Task: estimate the r2SCAN meta-GGA result for ordered InP₀.₃₇₅Sb₀.₆₂₅ in Cm.
Answer: mean distance from P to its 4 nearest neighbours 2.624 Å

Task: estimate the DFT (PBEsol) result for Be₈Rb₂As₅P in P2/m.
Answer: mean distance from P to its 4 nearest neighbours 2.330 Å and mean distance from As to its 4 nearest neighbours 2.267 Å